{"compound": "ZnSe (F-43m) with N on 6.25% of the Se sites (1.4×10²¹ cm⁻³)", "system": "periodic array of neutral dopants, at the undoped r2SCAN lattice, no spin-orbit coupling", "method": "HSE06 on r²SCAN geometries", "remark": "this method missed its lab check", "rise of the absorption edge (undoped host with as many holes in rigid bands) [eV]": 0.441, "optical effective mass (undoped host with as many holes in rigid bands) [m_e]": 0.693, "unscreened plasma energy (undoped host with as many holes in rigid bands) [eV]": 1.65}
{"compound": "GaSb (F-43m) at a substitutional Ge doping level of 2.7×10²⁰ cm⁻³ (Sb-site dopant fraction x = 1.56%)", "system": "periodic dopant array, charge state q = 0, cell fixed to the undoped r2SCAN+rVV10 lattice, no SOC", "method": "r²SCAN", "remark": "the same calculation in HSE06 missed its lab check", "rise of the absorption edge [eV]": 0.287, "optical effective mass of the holes [m_e]": 0.306, "unscreened plasma energy [eV]": 1.11}
{"compound": "Li-doped ZnTe (F-43m, 6.25% of Zn sites substituted, 1.1×10²¹ cm⁻³)", "system": "periodic dopant array, charge state q = 0, cell fixed to the undoped r2SCAN+rVV10 lattice, no SOC", "method": "LAK on r²SCAN geometries", "remark": "the same calculation in HSE06 missed its lab check", "rise of the absorption edge (undoped host with as many holes in rigid bands) [eV]": 0.454, "optical effective mass (undoped host with as many holes in rigid bands) [m_e]": 0.548, "unscreened plasma energy (undoped host with as many holes in rigid bands) [eV]": 1.67}
{"compound": "InP (F-43m) at a substitutional Mn doping level of 6.1×10²⁰ cm⁻³ (In-site dopant fraction x = 3.12%)", "system": "periodic neutral doping, host r2SCAN-rVV10 lattice, site symmetry -43m, without spin-orbit coupling", "method": "LAK on r²SCAN geometries", "remark": "the same calculation in HSE06 missed its lab check", "rise of the absorption edge (undoped host with as many holes in rigid bands) [eV]": 0.315, "optical effective mass (undoped host with as many holes in rigid bands) [m_e]": 0.551, "unscreened plasma energy (undoped host with as many holes in rigid bands) [eV]": 1.24}
{"compound": "CdTe (F-43m) at a substitutional Br doping level of 4.5×10²⁰ cm⁻³ (Te-site dopant fraction x = 3.12%)", "system": "periodic dopant array, charge state q = 0, cell fixed to the undoped r2SCAN+rVV10 lattice, no SOC", "method": "r²SCAN", "remark": "the same calculation in HSE06 missed its lab check; the sampled k-points may miss some valleys", "rise of the absorption edge (undoped host with as many electrons in jellium) [eV]": 1.101, "optical effective mass (undoped host with as many electrons in jellium) [m_e]": 0.360, "unscreened plasma energy (undoped host with as many electrons in jellium) [eV]": 1.32}
{"compound": "GaSb (F-43m) at a substitutional Sn doping level of 2.7×10²⁰ cm⁻³ (Ga-site dopant fraction x = 1.56%)", "system": "periodic dopant array, charge state q = 0, cell fixed to the undoped r2SCAN+rVV10 lattice, no SOC", "method": "TASK on r²SCAN geometries", "remark": "the same calculation in HSE06 missed its lab check; the sampled k-points may miss some valleys", "rise of the absorption edge (undoped host with as many electrons in jellium) [eV]": 0.459, "optical effective mass (undoped host with as many electrons in jellium) [m_e]": 0.159, "unscreened plasma energy (undoped host with as many electrons in jellium) [eV]": 1.54}
{"compound": "O-doped AlN (P63mc, 1.39% of N sites substituted, 6.7×10²⁰ cm⁻³)", "system": "non-SOC calculation, ordered array of neutral impurities, host at its undoped r2SCAN lattice constants", "method": "LAK on r²SCAN geometries", "remark": "the same calculation in HSE06 missed its lab check; the sampled k-points may miss some valleys", "rise of the absorption edge (undoped host with as many electrons in jellium) [eV]": 0.779, "optical effective mass (undoped host with as many electrons in jellium) [m_e]": 0.455, "unscreened plasma energy (undoped host with as many electrons in jellium) [eV]": 1.42}
{"compound": "Si-substituted GaAlAs2 (P-4m2, 6.25% of Al atoms replaced, dopant density 6.8×10²⁰ cm⁻³)", "system": "chemically ordered alloy, periodic neutral impurities, r2SCAN lattice of the undoped host, spin-orbit coupling neglected", "method": "HSE06 on r²SCAN geometries", "remark": "this method missed its lab check; the sampled k-points may miss some valleys", "rise of the absorption edge (undoped host with as many electrons in jellium) [eV]": 0.335, "optical effective mass (undoped host with as many electrons in jellium) [m_e]": 0.323, "unscreened plasma energy (undoped host with as many electrons in jellium) [eV]": 1.71}
{"compound": "InAs (F-43m) at a substitutional Hg doping level of 2.8×10²⁰ cm⁻³ (In-site dopant fraction x = 1.56%)", "system": "periodic dopant array, charge state q = 0, cell fixed to the undoped r2SCAN+rVV10 lattice, no SOC", "method": "r²SCAN", "remark": "the same calculation in HSE06 missed its lab check", "rise of the absorption edge (undoped host with as many holes in rigid bands) [eV]": 0.247, "optical effective mass (undoped host with as many holes in rigid bands) [m_e]": 0.468, "unscreened plasma energy (undoped host with as many holes in rigid bands) [eV]": 0.904}
{"compound": "γ-InSe (R3m) with Si on 3.12% of the In sites (5.3×10²⁰ cm⁻³)", "system": "bulk layered crystal, periodic array of neutral dopants, site beside 3 Se and 1 In (in its layer's upper half, along z), at the undoped r2SCAN+rVV10 lattice, site symmetry 3m, no spin-orbit coupling", "method": "r²SCAN on r²SCAN+rVV10 geometries", "remark": "the same calculation in HSE06 missed its lab check; another form is close in energy, and other methods may prefer it", "rise of the absorption edge (undoped host with as many electrons in rigid bands) [eV]": 0.881, "optical effective mass (undoped host with as many electrons in rigid bands) [m_e]": 0.345, "unscreened plasma energy (undoped host with as many electrons in rigid bands) [eV]": 1.46}
{"compound": "CdTe (F-43m) with Sb on 6.25% of the Te sites (9.0×10²⁰ cm⁻³)", "system": "periodic array of neutral dopants, at the undoped r2SCAN+rVV10 lattice, no spin-orbit coupling", "method": "r²SCAN", "remark": "the same calculation in HSE06 missed its lab check", "rise of the absorption edge (undoped host with as many holes in rigid bands) [eV]": 0.386, "optical effective mass (undoped host with as many holes in rigid bands) [m_e]": 0.637, "unscreened plasma energy (undoped host with as many holes in rigid bands) [eV]": 1.40}
{"compound": "InN (P63mc) with Si on 2.78% of the In sites (8.9×10²⁰ cm⁻³)", "system": "periodic array of neutral dopants, at the undoped r2SCAN lattice, no spin-orbit coupling", "method": "LAK on r²SCAN geometries", "remark": "the same calculation in HSE06 missed its lab check", "rise of the absorption edge (undoped host with as many electrons in rigid bands) [eV]": 1.673, "optical effective mass (undoped host with as many electrons in rigid bands) [m_e]": 0.413, "unscreened plasma energy (undoped host with as many electrons in rigid bands) [eV]": 1.72}
{"compound": "GaAs (F-43m) with Hf on 3.12% of the Ga sites (6.9×10²⁰ cm⁻³)", "system": "periodic array of neutral dopants, at the undoped r2SCAN lattice, no spin-orbit coupling", "method": "r²SCAN", "remark": "the same calculation in HSE06 missed its lab check; dopant states pin the Fermi level, so the carrier count is an estimate", "rise of the absorption edge (undoped host with as many electrons in rigid bands) [eV]": 0.398, "optical effective mass (undoped host with as many electrons in rigid bands) [m_e]": 0.105, "unscreened plasma energy (undoped host with as many electrons in rigid bands) [eV]": 0.521}
{"compound": "ZnSe (F-43m) at a substitutional I doping level of 6.9×10²⁰ cm⁻³ (Se-site dopant fraction x = 3.12%)", "system": "non-SOC calculation, ordered array of neutral impurities, host at its undoped r2SCAN lattice constants", "method": "HSE06 on r²SCAN geometries", "remark": "this method missed its lab check", "rise of the absorption edge (undoped host with as many electrons in rigid bands) [eV]": 1.325, "optical effective mass (undoped host with as many electrons in rigid bands) [m_e]": 0.370, "unscreened plasma energy (undoped host with as many electrons in rigid bands) [eV]": 1.60}
{"compound": "0.781 at.% V-substituted Ge (Fd-3m, impurity density 3.4×10²⁰ cm⁻³)", "system": "neutral dopants in a periodic supercell, undoped r2SCAN lattice parameters, without SOC, CBM taken at L", "method": "r²SCAN", "remark": "the same calculation in HSE06 missed its lab check", "rise of the absorption edge [eV]": 0.443, "optical effective mass of the holes [m_e]": 0.309, "unscreened plasma energy [eV]": 1.23}
{"compound": "In2O3 (cubic, Ia-3) with a substitutional Nb content of 4.8×10²⁰/cm³ (1.56% of In lattice sites)", "system": "periodic neutral impurity centers of point group 2, first coordination shell of 6 O, pristine r2SCAN lattice vectors, non-SOC calculation", "method": "LAK on r²SCAN geometries", "remark": "the same calculation in HSE06 missed its lab check", "rise of the absorption edge (undoped host with as many electrons in rigid bands) [eV]": 1.184, "optical effective mass (undoped host with as many electrons in rigid bands) [m_e]": 0.392, "unscreened plasma energy (undoped host with as many electrons in rigid bands) [eV]": 1.83}